First-principles data

Within r²SCAN+rVV10, Cs₂Y₂PaSe₆ [C2/m, no. 12] is found to have an electric field gradient Vzz at Cs of -11.3 ×10²¹ V/m², a (Vxx − Vyy)/Vzz at the Cs site of 0.04, a modulus of the cesium nuclear quadrupole coupling e²Qq/h of 0.938 MHz, a highest-frequency Cs NQR line of 0.201 MHz, an electric field gradient Vzz at Y of 1.47 ×10²¹ V/m² and a (Vxx − Vyy)/Vzz at the Y site of 0.14.
Within r²SCAN+rVV10, Ag₂NpI₈ [C2/m, no. 12] is found to have a density-of-states mass md* for holes of 3.2 mₑ, an effective density of states in the valence band at 300 K of 1.4e+20 cm⁻³ and a separation of the two highest valence bands in the VBM spin channel of 0.00 eV.
Within r²SCAN, Ta₁₃W₃ [Amm2, no. 38] is found to have an interband contribution to ε2 at 0.5 eV of 60, an interband contribution to ε2 at 0.75 eV of 20, an interband contribution to ε2 at 1 eV of 9.7, an interband contribution to ε2 at 1.25 eV of 8.4, an interband contribution to ε2 at 1.5 eV of 8.9 and an interband contribution to ε2 at 2 eV of 12.
V4ZnC2S [P-6m2] was studied in r²SCAN, where its V 3d contribution to N(EF) in states per eV per V atom equals 1.28, its Zn 3d contribution to N(EF) in states per eV per Zn atom equals 0.022, its C 2p contribution to N(EF) in states per eV per C atom equals 0.070 and its S 3p contribution to N(EF) in states per eV per S atom equals 0.077.
CsScS₂ [R3̄m, no. 166] was studied in r²SCAN+rVV10, where its energy offset between the first and second valence bands equals 0.00 eV.
Ba₂PtSe [P4/mmm, no. 123] was studied in r²SCAN+rVV10, where its bulk elastic modulus equals 41 GPa.
NbNi4Ge2 [P42/mnm] was studied in r²SCAN, where its occupation n_4d per Nb atom equals 4.3, its occupied Nb 4d band centre relative to EF equals -2.48 eV, its occupation n_3d per Ni atom equals 8.9, its occupied Ni 3d band centre relative to EF equals -2.11 eV, its occupation n_4s per Ge atom equals 1.4 and its occupied Ge 4s band centre relative to EF equals -9.99 eV.
Within r²SCAN+U, Rb₄Y₃PuO₈ [R3̄m, no. 166] is found to have an occupation n_4p per Rb atom of 5.9, an occupied Rb 4p band center relative to the valence band maximum of -12.67 eV, an occupation n_4d per Y atom of 1.2, an occupied Y 4d band center relative to the valence band maximum of -4.19 eV, an occupation n_6d per Pu atom of 1.2 and an occupied Pu 6d band center relative to the valence band maximum of -4.33 eV.
Within r²SCAN, In₇Sn₃Bi₂ [P2/m, no. 10] is found to have an interband contribution to ε2 at 0.5 eV of 170, an interband contribution to ε2 at 0.75 eV of 98, an interband contribution to ε2 at 1 eV of 72, an interband contribution to ε2 at 1.25 eV of 50, an interband contribution to ε2 at 1.5 eV of 34 and an interband contribution to ε2 at 2 eV of 21.
Within r²SCAN, La3Rh8Sn [R3m] is found to have a heat of formation of -0.58 eV/atom.
Within r²SCAN+U+rVV10, CsMoBr₆ [C2/c, no. 15] is found to have an effective mass of electrons of 1.90 mₑ.
Within r²SCAN, AgTaO3 [R-3] is found to have an energy offset between the first and second valence bands of 0.00 eV.
Within r²SCAN, Zr₃IrC [Cmcm, no. 63] is found to have a plasma frequency of 2.95 eV, an rms Fermi velocity ⟨v_F²⟩^(1/2) of 2.72 ×10⁵ m/s, a λ × ρ0 of 17.7 ×10⁻¹⁶ Ω m², a minimum unscreened plasma frequency of 1.94 eV, a maximum plasma frequency of 4.17 eV and a resistivity × MFP along the best axis of 10.2 ×10⁻¹⁶ Ω m².
C₁₂H₈N₄S [C2/c, no. 15] was studied in r²SCAN+rVV10, where its effective mass of electrons equals 7.30 mₑ.
Within r²SCAN shifted to the HSE06 gap, Ag2RuF6 [P4/mnc] is found to have a static refractive index n(0) of 1.73, a clamped-ion dielectric permittivity ε(∞) of 3.00, a n at 589 nm of 1.79, a long-wavelength refractive-index anisotropy of 0.037, a birefringence (λ = 589 nm) of 0.035 and a lowest photon energy with direct absorption coefficient α_dir ≥ 1 μm⁻¹ of 3.14 eV.
CuSn₂SeS₃ [R3̄m, no. 166] was studied in r²SCAN, where its DOS at EF with SOC equals 0.39 per eV per atom.
Sr2AgGa2 [C2/m] was studied in r²SCAN, where its nearest-neighbour spacing d(Ga–Ga) equals 2.50 angstrom, its shortest Ag–Ga distance equals 2.74 angstrom, its shortest Sr–Ga distance equals 3.28 angstrom and its shortest Sr–Ag distance equals 3.29 angstrom.
Within r²SCAN, Y₄AuTeS₂ [P2/m, no. 10] is found to have a DOS at EF with SOC of 0.46 per eV per atom.
Within r²SCAN+rVV10, C₁₈H₁₇N₃O [P2₁/m, no. 11] is found to have a heat of formation of -0.08 eV/atom.
Within r²SCAN+U, MnCr₂TaO₈ [Cmmm, no. 65] is found to have an elastic modulus c44 of 128 GPa, an elastic modulus c55 of 109 GPa and an elastic modulus c66 of 43.9 GPa.
Ni₂InSn [Pmm2, no. 25] was studied in r²SCAN, where its ρλ product along the least favorable axis equals 23.3 ×10⁻¹⁶ Ω m².
Within r²SCAN+rVV10, K₂U₂VSe₆ [C2/m, no. 12] is found to have a shortest V–Se distance of 2.70 angstrom, a shortest U–Se distance of 2.83 angstrom and a shortest K–Se distance of 3.25 angstrom.
Within r²SCAN, La₅Pt₂ [C2/c, no. 15] is found to have a density of 8.13 g cm⁻³.
LaYIr₂Al [Imm2, no. 44] was studied in r²SCAN, where its average volume of lanthanum atoms by Bader partitioning equals 21.1 Å^3, its average volume of yttrium atoms by Bader partitioning equals 15.7 Å^3, its average volume of iridium atoms by Bader partitioning equals 29.6 Å^3 and its average volume of aluminum atoms by Bader partitioning equals 10.3 Å^3.
Within r²SCAN, Ce5UN6 [C2/m] is found to have a size of the spin moment per cerium atom with spin-orbit interaction included of 0.59 μ_B and a size of the spin moment per uranium atom with spin-orbit interaction included of 0.64 μ_B.
Within r²SCAN, Ba₃Si₂ [P4₃2₁2, no. 96] is found to have a B/G ratio of 1.89, a longitudinal wave velocity of 3.47 km/s, a transverse speed of sound of 1.93 km/s, a Debye sound velocity vD of 2.15 km/s, a characteristic Debye temperature Θ of 198 K and a κ_min of 0.39 W/(m K).
Within r²SCAN, SrCoGa₆ [P4/mmm, no. 123] is found to have an electric field gradient Vzz at Sr of 3.96 ×10²¹ V/m², a (Vxx − Vyy)/Vzz at the Sr site of 0.00, a modulus of the strontium nuclear quadrupole coupling e²Qq/h of 29.2 MHz, a highest-frequency Sr NQR line of 4.86 MHz, an electric field gradient Vzz at Co of -0.67 ×10²¹ V/m² and a (Vxx − Vyy)/Vzz at the Co site of 0.00.
HfNbC₂ [P4/mmm, no. 123] was studied in r²SCAN, where its shortest Hf–C distance equals 2.27 angstrom and its shortest Nb–C distance equals 2.27 angstrom.
Within r²SCAN+rVV10 shifted to the HSE06 gap, C20H12N2O4Pb [P-1] is found to have a refractive index at 589 nm in a direction 47° from the b axis of 1.74, a refractive index (589 nm, 43° from c) of 1.89 and a refractive index at 589 nm in a direction 38° from the a axis of 2.16.
Within HSE06, MgZr7H16 [Fm-3m] is found to have a calculated band gap of 0.00 eV.
AmCdBi2 [I4/mmm] was studied in r²SCAN+rVV10, where its occupation n_6d per Am atom equals 2.2, its occupation n_5f per Am atom equals 6.8, its occupied Am 5f band centre relative to EF equals -0.73 eV, its occupation n_4d per Cd atom equals 10, its occupied Cd 4d band centre relative to EF equals -9.58 eV and its occupation n_6s per Bi atom equals 1.7.
Sr₃MnSnO₇ [I4mm, no. 107] was studied in r²SCAN+U, where its separation of the two highest valence bands in the VBM spin channel equals 0.00 eV.